Calculations on CrGaV₂O₈ in C2/m, no. 12 with WC (remark: doubtful: it includes the strain energy of another functional's geometry) yield an energy of formation of -2.34 eV/atom.